DFT results

Compound, Space group, Method, Result
BiIn2CrS6, P21/m, r²SCAN+rVV10, number of 6s electrons per bismuth atom in filled states 1.9; Bi 6s-band center vs. EF (occupied states) -10.85 eV; number of 6p electrons per bismuth atom in filled states 2.2; number of 5s electrons per indium atom in filled states 0.9; In 5s-band center vs. EF (occupied states) -6.97 eV; number of 5p electrons per indium atom in filled states 1.6
Pd7InSb2As2, I4/mmm, r2SCAN meta-GGA, number of 4p electrons per arsenic atom in filled states 3.4; As 4p-band center vs. EF (occupied states) -3.61 eV
RbTlTcBr6, C2/c, r²SCAN+rVV10, number of 4p electrons per rubidium atom in filled states 6.0; centroid of the occupied Rb 4p PDOS (E_VBM = 0) -9.80 eV; number of 6s electrons per thallium atom in filled states 2.0; centroid of the occupied Tl 6s PDOS (E_VBM = 0) -3.45 eV; number of 6p electrons per thallium atom in filled states 0.8; number of 4d electrons per technetium atom in filled states 5.3
CsLa(NH2)4, Cc, r2SCAN meta-GGA, number of 2p electrons per nitrogen atom in filled states 4.3; centroid of the occupied N 2p PDOS (E_VBM = 0) -2.53 eV; number of 1s electrons per hydrogen atom in filled states 0.4; centroid of the occupied H 1s PDOS (E_VBM = 0) -5.53 eV
Rb3La2YSe6, C2/m, r²SCAN+rVV10, number of 4p electrons per rubidium atom in filled states 6.0; centroid of the occupied Rb 4p PDOS (E_VBM = 0) -10.18 eV; number of 5d electrons per lanthanum atom in filled states 1.7; number of 4f electrons per lanthanum atom in filled states 0.2; centroid of the occupied La 4f PDOS (E_VBM = 0) -0.66 eV; number of 4d electrons per yttrium atom in filled states 1.7
C34H8Cu4F20, P-1, r²SCAN+rVV10, number of 2p electrons per fluorine atom in filled states 5.1; centroid of the occupied F 2p PDOS (E_VBM = 0) -6.83 eV
IrAsTe, P21/c, r2SCAN meta-GGA, number of 5d electrons per iridium atom in filled states 8.0; centroid of the occupied Ir 5d PDOS (E_VBM = 0) -3.35 eV; number of 4s electrons per arsenic atom in filled states 1.7; centroid of the occupied As 4s PDOS (E_VBM = 0) -11.62 eV; number of 4p electrons per arsenic atom in filled states 3.4; centroid of the occupied As 4p PDOS (E_VBM = 0) -4.11 eV
Cu3Ag2Au4, C2/m, r2SCAN meta-GGA, number of 3d electrons per copper atom in filled states 9.8; Cu 3d-band center vs. EF (occupied states) -2.43 eV; number of 4d electrons per silver atom in filled states 9.9; Ag 4d-band center vs. EF (occupied states) -4.84 eV; number of 5d electrons per gold atom in filled states 9.8; Au 5d-band center vs. EF (occupied states) -4.62 eV
Ca2AgGaN, P21/m, r2SCAN meta-GGA, number of 2p electrons per nitrogen atom in filled states 4.7; N 2p-band center vs. EF (occupied states) -3.05 eV
ordered SrZr0.5Ti0.5O3, I4/m, r2SCAN meta-GGA, number of 4d electrons per zirconium atom in filled states 1.8; centroid of the occupied Zr 4d PDOS (E_VBM = 0) -2.94 eV; number of 3d electrons per titanium atom in filled states 1.9; centroid of the occupied Ti 3d PDOS (E_VBM = 0) -3.00 eV; number of 2p electrons per oxygen atom in filled states 5.1; centroid of the occupied O 2p PDOS (E_VBM = 0) -1.89 eV
Zr3Ti3GeSi2, P-62m, r2SCAN meta-GGA, number of 4d electrons per zirconium atom in filled states 3.2; Zr 4d-band center vs. EF (occupied states) -1.57 eV; number of 3d electrons per titanium atom in filled states 2.9; Ti 3d-band center vs. EF (occupied states) -1.27 eV; number of 4s electrons per germanium atom in filled states 1.3; Ge 4s-band center vs. EF (occupied states) -9.08 eV
RbPuSn2Br8, P-1, r²SCAN+U, number of 4p electrons per rubidium atom in filled states 6.0; centroid of the occupied Rb 4p PDOS (E_VBM = 0) -9.82 eV; number of 6d electrons per plutonium atom in filled states 1.8; number of 5f electrons per plutonium atom in filled states 5.2; centroid of the occupied Pu 5f PDOS (E_VBM = 0) -0.69 eV; number of 5s electrons per tin atom in filled states 1.9
SrMn2C2, I4/mmm, r2SCAN meta-GGA, number of 3d electrons per manganese atom in filled states 5.7; Mn 3d-band center vs. EF (occupied states) -3.06 eV; number of 2p electrons per carbon atom in filled states 3.6; C 2p-band center vs. EF (occupied states) -4.13 eV
ZrTiMoPd, F-43m, r2SCAN meta-GGA, number of 4d electrons per zirconium atom in filled states 3.0; Zr 4d-band center vs. EF (occupied states) -2.35 eV; number of 3d electrons per titanium atom in filled states 2.7; Ti 3d-band center vs. EF (occupied states) -1.70 eV; number of 4d electrons per molybdenum atom in filled states 5.6; Mo 4d-band center vs. EF (occupied states) -1.54 eV
Mg8Bi, I4/mmm, r2SCAN meta-GGA, number of 6s electrons per bismuth atom in filled states 2.0; Bi 6s-band center vs. EF (occupied states) -11.55 eV; number of 6p electrons per bismuth atom in filled states 4.6; Bi 6p-band center vs. EF (occupied states) -3.34 eV
Ti5Se4, I4/m, r2SCAN meta-GGA, number of 3d electrons per titanium atom in filled states 3.0; Ti 3d-band center vs. EF (occupied states) -1.81 eV; number of 4p electrons per selenium atom in filled states 4.6; Se 4p-band center vs. EF (occupied states) -4.69 eV
MoNi2Pt5, Pbam, r2SCAN meta-GGA, number of 4d electrons per molybdenum atom in filled states 5.1; Mo 4d-band center vs. EF (occupied states) -3.65 eV; number of 3d electrons per nickel atom in filled states 8.8; Ni 3d-band center vs. EF (occupied states) -1.83 eV; number of 5d electrons per platinum atom in filled states 8.9; Pt 5d-band center vs. EF (occupied states) -3.86 eV
NbGa2, I41/amd, r2SCAN meta-GGA, number of 4d electrons per niobium atom in filled states 4.5; Nb 4d-band center vs. EF (occupied states) -2.65 eV; number of 4s electrons per gallium atom in filled states 1.0; Ga 4s-band center vs. EF (occupied states) -7.30 eV; number of 4p electrons per gallium atom in filled states 2.0; Ga 4p-band center vs. EF (occupied states) -4.17 eV
La8Bi5Te, I-4, r²SCAN+rVV10, number of 6p electrons per bismuth atom in filled states 3.6; Bi 6p-band center vs. EF (occupied states) -2.49 eV; number of 5s electrons per tellurium atom in filled states 1.6; Te 5s-band center vs. EF (occupied states) -12.15 eV; number of 5p electrons per tellurium atom in filled states 4.3; Te 5p-band center vs. EF (occupied states) -4.05 eV
Mn3Al2Ge, Cmmm, r2SCAN meta-GGA, number of 3d electrons per manganese atom in filled states 5.8; Mn 3d-band center vs. EF (occupied states) -2.61 eV; number of 3p electrons per aluminum atom in filled states 2.5; Al 3p-band center vs. EF (occupied states) -4.07 eV; number of 4s electrons per germanium atom in filled states 1.3; Ge 4s-band center vs. EF (occupied states) -9.78 eV
Ca2MnZn3Ge4, P-4m2, r2SCAN meta-GGA, number of 4p electrons per germanium atom in filled states 3.8; Ge 4p-band center vs. EF (occupied states) -3.04 eV
Ti3PdPtIn3, P-6, r2SCAN meta-GGA, number of 5s electrons per indium atom in filled states 1.1; In 5s-band center vs. EF (occupied states) -6.13 eV; number of 5p electrons per indium atom in filled states 2.4; In 5p-band center vs. EF (occupied states) -3.23 eV
Ca2MgPt2Ga3, Cm, r2SCAN meta-GGA, number of 5d electrons per platinum atom in filled states 9.2; Pt 5d-band center vs. EF (occupied states) -3.60 eV; number of 4s electrons per gallium atom in filled states 1.4; Ga 4s-band center vs. EF (occupied states) -6.34 eV; number of 4p electrons per gallium atom in filled states 2.6; Ga 4p-band center vs. EF (occupied states) -2.79 eV
TiVWIr, F-43m, r2SCAN meta-GGA, number of 5d electrons per iridium atom in filled states 7.8; Ir 5d-band center vs. EF (occupied states) -4.02 eV